Computed values

formula & system & method & remark & result \\
\hline
amorphous SiO2 with 1.4 free OH per nm² & etch step (*O)2SiF2 + HF(g) → (*O)SiF3 + *OH (HF breaking the Si-O back bond; once the site has reacted with 1 HF), at the Si that starts bonded to F at 1.58, F at 1.58, O at 1.59 and O at 1.61 Å, whose 1.59 Å bond breaks, 1.45 nm² cell & r2SCAN+rVV10 & not checked against measurements; one patch of a glass that a learned potential made; one site of one small amorphous model; the surface is metastable, as it has a lower form & adsorption energy E_ads before reaction (negative = exothermic) -0.56 eV \\
Ge(100)-(2×1), with one Br on each dimer atom & etch step (*Ge)2GeBr2 + HCl(g) → (*Ge)GeBr2Cl + *GeH (HCl breaking the Ge-Ge back bond; once the site has reacted with 1 Br2), 1.28 nm² cell & r2SCAN+rVV10 & not checked against measurements; includes the strain of a crowded layer; one ligand starts as a bridge to another atom & adsorption energy E_ads before reaction (negative = exothermic) -0.20 eV \\
fluorinated α-Al2O3 (0001) surface with an F coverage of 15.3 nm⁻² & ligand transfer F* + Si(CH3)3(OCH3) → OCH3* + SiF(CH3)3, which hands OCH3 to a top Al atom (originally bonded to 3 O and 3 F), periodic surface cell, 1.37 nm² in area & RPBE//r2SCAN+rVV10 & not checked against measurements & E_ads before reaction (negative = bound) 0.26 eV; overall reaction energy for the lowest-energy surface structure found, separated reactants to separated products -0.13 eV \\
β-ZrF4(100) with one added ZrF4 unit & ligand transfer F* + AlCl(CH3)2 → Cl* + AlF(CH3)2, which hands Cl to the added Zr atom (originally bonded to 6 F; already with 1 Cl in place of as many F), 1.54 nm² cell & r2SCAN+rVV10 & not checked against measurements & E_ads before reaction (negative = bound) -1.62 eV; reaction energy ΔE = E(separated products) − E(separated reactants) 0.28 eV; energy change from the separated reactants to the products as adsorbed, desorption not included -1.41 eV; E_des(product) 1.69 eV; overall reaction energy for the lowest-energy surface structure found, separated reactants to separated products 0.07 eV \\
(110) surface of silicon with every outermost atom terminated by a single hydrogen atom & etch step F2(g) → F (on a further Si and its neighbour Si) + F (on the site's own Si), with the surface's Si-Si parted (the first reaction of F2 near the Si-Si chain bond of (*Si)(*SiH)SiF2; once the site has reacted with 1 HF), simulation box with 1.25 nm² in-plane area & HSE06-D3(BJ)//r2SCAN+rVV10 with a ωB97M-V cluster correction & not checked against measurements; its electronic state is in doubt & adsorption energy E_ads before reaction (negative = exothermic) -0.08 eV \\
a-Si3N4 with coverages of 4.3 nm⁻² for F and 4.3 nm⁻² for NH & etch step (*N)2(*NH)SiF + H2O(g) → (*N)(*NH)SiF(OH) + *NH (H2O breaking the Si-N back bond (to *N)), 1.16 nm² slab cell, reaction at the Si with starting bonds of 1.59 Å to F and 1.69, 1.80 and 1.84 Å to N, of which the 1.84 Å one is cleaved & rev-vdW-DF2//r2SCAN+rVV10 & not checked against measurements; one patch of a glass that a learned potential made; one site of one small amorphous model; the surface is metastable, as it has a lower form & adsorption energy E_ads before reaction (negative = exothermic) -0.58 eV \\
clean GaSb(110) & reaction NH3(g) → NH2* + H* (dissociative adsorption; NH2 goes to the Ga atom and H to the Sb atom) at two bonded surface atoms (bare Ga and bare Sb), 1.58 nm² cell & HSE06-D3(BJ)//r2SCAN+rVV10 & not checked against measurements & E_ads before reaction (negative = bound) -1.24 eV; reaction energy ΔE, separated reactants → product 0.30 eV \\
(010)-oriented β-Ga2O3 with a hydroxylated surface, 5.8 terminal and 5.8 bridge-bonded OH per nm² & reaction O-H* + ZrCp(NMe2)3 → O-Zr(C5H5)(NMe2)2* + HNMe2 (first ligand exchange), slab model with a 1.37 nm² lateral cell & rev-vdW-DF2//r2SCAN+rVV10 & not checked against measurements & E_ads before reaction (negative = bound) -1.10 eV; net reaction energy including product desorption, from separated reactants to separated products -1.28 eV; ΔE_rxn from the separated reactants to the separated products, at the most favourable site found -1.57 eV; E_rxn with the gaseous product still adsorbed, relative to the separated reactants -1.46 eV; energy required to desorb the gaseous product 0.18 eV \\
hydrogen-terminated diamond(111), one H atom per top C & etch step (*C)2CH2 + H(g) → (*C)CH3 + *C• (H• breaking the C-C back bond; once the site has reacted with 1 H2), periodic surface cell, 0.88 nm² in area & HSE06-D3(BJ)//r2SCAN+rVV10 & not checked against measurements & E_ads before reaction (negative = bound) 0.01 eV \\
wurtzite-phase ZnO(0001) ALD starting surface with 5.6 bridging hydroxyls (OH) per nm² & reaction O-Sn(NMe2)3* + H2O → O-Sn(NMe2)2(OH)* + HNMe2 (co-reactant's ligand exchange; following O-H* + Sn(NMe2)4 → O-Sn(NMe2)3* + HNMe2; the grafted Sn is bonded to one O and one OH of the surface), slab model with a 1.08 nm² lateral cell & HSE06-D3(BJ)//r2SCAN+rVV10 & not checked against measurements; the polar slab has an unscreened field & E_ads before reaction (negative = bound) -1.28 eV; net reaction energy including product desorption, from separated reactants to separated products -0.11 eV; ΔE_rxn from the separated reactants to the separated products, at the most favourable site found -0.81 eV; E_rxn with the gaseous product still adsorbed, relative to the separated reactants -1.07 eV; energy required to desorb the gaseous product 0.96 eV \\
anatase TiO2(001) with 4.7 terminal OH groups per nm², hydroxylated & etch step *Ti + *OH + HI(g) → *Ti-I + H2O(g) (HI turning OH into H2O), periodic surface cell, 1.28 nm² in area & rev-vdW-DF2//r2SCAN+rVV10 & not checked against measurements & E_ads before reaction (negative = bound) -0.35 eV; reaction energy ΔE = E(separated products) − E(separated reactants) 1.09 eV; ΔE (separated reactants → separated products, best site) 0.08 eV; energy change from the separated reactants to the products as adsorbed, desorption not included -0.52 eV \\
bare GaAs(110) & reaction SiH3(NiPr2) → SiH3* + NiPr2* (dissociative adsorption), 1.35 nm² cell & ωB97M-V//r2SCAN+rVV10 & not checked against measurements & E_ads before reaction (negative = bound) -0.86 eV; reaction energy ΔE, separated reactants → product -0.47 eV; E(product, best site found) − E(separated reactants) -0.54 eV \\
Cl/Ge(001)-(2×1) & reaction PH3(g) + Cl* → PH2* + HCl(g) (exchange with a surface group; the two bonds swap partners) at a surface Sn atom next to Ge, slab model with a 2.56 nm² lateral cell & ωB97M-V//r2SCAN+rVV10 with a CCSD(T) cluster correction & not checked against measurements & E_ads before reaction (negative = bound) -0.20 eV; net reaction energy including product desorption, from separated reactants to separated products 0.09 eV; E_rxn with the gaseous product still adsorbed, relative to the separated reactants -0.01 eV; energy required to desorb the gaseous product 0.10 eV \\
Ti(0001) surface, no adsorbates or surface termination groups & reaction CoCp(CO)2 → Co(C5H5)(CO)* + CO* (dissociative adsorption), slab model with a 1.19 nm² lateral cell & RPBE//r2SCAN+rVV10 & not checked against measurements; its electronic state is in doubt; may bind too weakly, as it quenches the slab's magnetism in r2SCAN+rVV10; r2SCAN+rVV10's magnetism here may be an artefact & E_ads before reaction (negative = bound) -4.98 eV \\
otherwise H-covered 4H-SiC(000-1) with bilayer steps & reaction H(g) + F* → HF(g) (abstraction by a radical) at a surface Si atom at a step's edge, a neighbouring Si bears H, 2.62 nm² cell & r2SCAN+rVV10 & not checked against measurements & E_ads before reaction (negative = bound) -0.08 eV; E_rxn with the gaseous product still adsorbed, relative to the separated reactants 0.30 eV; energy required to desorb the gaseous product 0.44 eV \\
ScF3 (100) facet at its site of sixfold coordination & ligand transfer F* + SiCl4 → Cl* + SiFCl3, which hands Cl to a top Sc atom (originally bonded to 6 F), periodic surface cell, 1.62 nm² in area & rev-vdW-DF2//r2SCAN+rVV10 & not checked against measurements & E_ads before reaction (negative = bound) -0.51 eV; reaction energy ΔE = E(separated products) − E(separated reactants) -0.35 eV; energy change from the separated reactants to the products as adsorbed, desorption not included -0.85 eV; E_des(product) 0.50 eV \\